SCAN gives HfTiPd2W2 (No. 44) a computed band gap of 0.00 eV.